La3GdO [Pm-3m], (211) surface by DFT (r2SCAN) -> surface energy σ 0.9 J m⁻²
Ca5 Ga2 Sb6 [Pbam], (041) slab by r²SCAN+rVV10 -> surface energy σ 0.7 J m⁻²
Fe5Ge2 [C2/m], (112) surface by r²SCAN+rVV10 -> surface energy σ 1.6 J m⁻²
Ca1 Ir1 Sn2 [Cmcm], (041) slab by DFT (r2SCAN) -> surface energy σ 0.9 J m⁻²
Co3 Ga2 Ge2 [Immm], (010) slab by DFT (r2SCAN) -> surface energy σ 1.3 J m⁻²
MnRh4Sn6 [I-42m], (10-1) surface by DFT (r2SCAN) -> surface energy σ 1.1 J m⁻²
tetrarooseveltite (BiAsO4), (001) slab by DFT (r2SCAN) -> surface energy σ 0.6 J m⁻²
B4 Mn2 Ti1 [Immm], (001) slab by DFT (r2SCAN) -> surface energy σ 2.2 J m⁻²